Simulation summary

- zinc-blende GaAs [F-43m], substitutional O on the As site, charge +1, C3v symmetry, local vibrational mode: the 2nd highest of 2: r2SCAN (remark: may lie within the host's longitudinal optical band) kinetic energy distribution (KED) fraction for the O atom in the defect 0.44, fraction of the mode's kinetic energy on a Ga atom 2.02 Å from the defect's O atom (largest fraction among 3 such atoms) 0.09, 2nd highest kinetic energy distribution (KED) fraction among the 3 gallium atoms 2.02 Å from the defect's oxygen 0.09, squared amplitude of the normalised mass-weighted eigenvector on a Ga atom 2.02 Å from the defect O, 3rd largest of 3 such values 0.09, angle between ⟨111⟩ and the displacement of the defect O atom 0 degrees
- bixbyite In₂O₃, substitutional Si on the In site neighboring substitutional Mg on the In site, charge 0, C1 symmetry, local vibrational mode: the 3rd highest of 6 found about its light atoms: r2SCAN (remark: the structure may be metastable in r2SCAN; further local modes may be missing) mode kinetic energy fraction on O at 1.69 Å from the defect Si atom (higher value of 2 such neighbors) 0.42, kinetic energy distribution (KED) fraction for the Si atom in the defect 0.32, fractional contribution to the mode's kinetic energy from the smaller contributor of 2 oxygen atoms 1.69 Å from the defect's silicon 0.12, fraction of the mode's kinetic energy on one O atom 1.67 Å from the defect Si atom 0.05, angle between ⟨110⟩ and the displacement of the defect Si atom 19 degrees
- Ge-I, Li interstitial neighboring a substitutional Si dopant, at the measured lattice, charge +1, C2v symmetry, local vibrational mode: the 6th highest of 6, shared by the defect's Si and Li: r2SCAN kinetic energy distribution (KED) fraction for the Si atom in the defect 0.59, kinetic energy distribution (KED) fraction for the Li atom in the defect 0.22, fraction of the mode's kinetic energy on a Ge atom 2.45 Å from the defect's Si atom (larger fraction of 2 such atoms) 0.07, fraction of the mode's kinetic energy on a Ge atom 2.45 Å from the defect's Si atom (smaller fraction of 2 such atoms) 0.07, angle between ⟨110⟩ and the displacement of the defect Si atom 0 degrees
- wurtzite GaN [P63mc], Li on Ga's site next to Sn on Ga's site, charge -1, Cs symmetry, local vibrational mode: the 5th highest of 9, in a phonon gap: r2SCAN fraction of the mode's kinetic energy on one N atom 2.04 Å from the defect Li atom 0.40, kinetic energy distribution (KED) fraction for the Li atom in the defect 0.32, mode kinetic energy fraction on N at 2.00 Å from the defect Li atom (higher value of 2 such neighbors) 0.06, fractional contribution to the mode's kinetic energy from the smaller contributor of 2 nitrogen atoms 2.00 Å from the defect's lithium 0.06, tilt of the defect Li atom's oscillation direction away from the c-axis 36 degrees
- 4H-SiC [P6₃mc], substitutional vanadium on the Si site neighboring substitutional Mg on the Si site, 4H polytype, charge -2, C1 symmetry, local vibrational mode: the 2nd highest of 4, mostly of atoms other than the defect's Mg, in a phonon gap: r2SCAN fraction of the mode's kinetic energy on a C atom 2.08 Å from the defect's Mg atom (larger fraction of 2 such atoms) 0.45, kinetic energy distribution (KED) fraction for the Mg atom in the defect 0.06, fraction of the mode's kinetic energy on a C atom 2.09 Å from the defect's Mg atom 0.05, fraction of the mode's kinetic energy on a C atom 2.08 Å from the defect's Mg atom (smaller fraction of 2 such atoms) 0.05
- HfZrO₄ [Pc], substitutional Si on the Hf site neighboring substitutional N on the O site, polar orthorhombic phase, Hf and Zr in alternate (001) planes, charge +2, at a 4-fold site of O, C1 symmetry, local vibrational mode: the 2nd highest of 4: r2SCAN kinetic energy distribution (KED) fraction for the Si atom in the defect 0.39, fraction of the mode's kinetic energy on one O atom 1.64 Å from the defect Si atom 0.36, fraction of the mode's kinetic energy on one O atom 1.66 Å from the defect Si atom 0.15
- zinc-blende InP [F-43m], Li on In's site, charge -2, Td symmetry, local vibrational mode: the 3rd highest of 3, 3-fold degenerate, in a phonon gap: r2SCAN kinetic energy distribution (KED) fraction for the Li atom in the defect 0.14, fraction of the mode's kinetic energy on a P atom 2.45 Å from the defect's Li atom (largest fraction among 3 such atoms) 0.12, 2nd highest kinetic energy distribution (KED) fraction among the 3 phosphorus atoms 2.45 Å from the defect's lithium 0.12, squared amplitude of the normalised mass-weighted eigenvector on a P atom 2.45 Å from the defect Li, 3rd largest of 3 such values 0.12, fraction of the mode's kinetic energy on a P atom 2.46 Å from the defect's Li atom 0.12, fraction of the mode's kinetic energy on a nearby In atom (largest contribution among 3 such atoms) 0.03
- zinc-blende CdTe [F-43m], substitutional P on the Te site neighboring substitutional Cl on the Te site, charge 0, Cs symmetry, local vibrational mode: the 3rd highest of 4, mainly a stretch of Cd-P: r2SCAN kinetic energy distribution (KED) fraction for the P atom in the defect 0.86, fraction of the mode's kinetic energy on a Cd atom 2.53 Å from the defect's P atom 0.10, fraction of the mode's kinetic energy on a Cd atom 2.47 Å from the defect's P atom 0.03, angle between ⟨111⟩ and the displacement of the defect P atom 15 degrees
- A-La₂O₃, substitutional N on the O site neighboring substitutional Al on the La site, charge +4, at a 4-fold site of O, C1 symmetry, local vibrational mode: the 2nd highest of 6, an asymmetric O-N-O stretch: r2SCAN kinetic energy distribution (KED) fraction for the N atom in the defect 0.62, fraction of the mode's kinetic energy on one O atom 1.37 Å from the defect N atom 0.21, fraction of the mode's kinetic energy on one O atom 1.34 Å from the defect N atom 0.15, tilt of the defect N atom's oscillation direction away from the c-axis 47 degrees
- HfO2 [Pca21], C on O's site next to C on O's site, charge 0, at a 4-fold site of O, C1 symmetry, local vibrational mode: the 2nd highest of 2, mainly a stretch of Hf-C: r2SCAN (remark: may lie within the host's longitudinal optical band) fractional contribution of one of the defect's two carbon atoms to the kinetic energy of the mode 0.53, fraction of the mode's kinetic energy on a nearby O atom 0.21, fraction of the mode's kinetic energy on the other of the two defect C atoms 0.04
- cubic Y2O3 [Ia-3], N on O's site next to Si on Y's site, charge 0, C1 symmetry, local vibrational mode: the 3rd highest of 4: r2SCAN mode kinetic energy fraction on O at 1.72 Å from the defect Si atom (higher value of 2 such neighbors) 0.33, kinetic energy distribution (KED) fraction for the Si atom in the defect 0.31, fractional contribution to the mode's kinetic energy from the smaller contributor of 2 oxygen atoms 1.72 Å from the defect's silicon 0.10, fraction of the mode's kinetic energy on one O atom 1.73 Å from the defect Si atom 0.04, kinetic energy distribution (KED) fraction for the N atom in the defect 0.02, fraction of the mode's kinetic energy on a nearby O atom 0.02